Calculated properties

Q: What does the study of adsorption in HSE06+D4 (starting from r2SCAN's structures) give for the cubic Laves phase LaNi2(100) surface?
A: The energy of adsorption of COOH from the D4-corrected HSE06 hybrid functional is -2.92 eV, the E_ads(COOH) − E_ads(HCOO) (HSE06+D4) is 0.66 eV and the energy of adsorption of HCOO from the D4-corrected HSE06 hybrid functional is -3.58 eV.

Task: estimate the the study of adsorption in HSE06+D4 (starting from r2SCAN's structures) result for the LaNiP(10-14) surface (P63/mmc).
Answer: energy of adsorption of COOH from the D4-corrected HSE06 hybrid functional -2.59 eV, E_ads(COOH) − E_ads(HCOO) (HSE06+D4) 0.64 eV and energy of adsorption of HCOO from the D4-corrected HSE06 hybrid functional -3.23 eV

Q: What does the study of adsorption in HSE06+D4 (starting from r2SCAN's structures) give for the Cu3Ag4(001) surface (I4/mmm)?
A: The energy of adsorption of COOH from the D4-corrected HSE06 hybrid functional is -0.13 eV, the E_ads(COOH) − E_ads(HCOO) (HSE06+D4) is 0.97 eV and the energy of adsorption of HCOO from the D4-corrected HSE06 hybrid functional is -1.11 eV.

Task: estimate the the study of adsorption in HSE06+D4 (starting from r2SCAN's structures) result for the NdAu2Al2(112) surface (P4/nmm).
Answer: energy of adsorption of COOH from the D4-corrected HSE06 hybrid functional -1.96 eV, E_ads(COOH) − E_ads(HCOO) (HSE06+D4) 1.43 eV and energy of adsorption of HCOO from the D4-corrected HSE06 hybrid functional -3.39 eV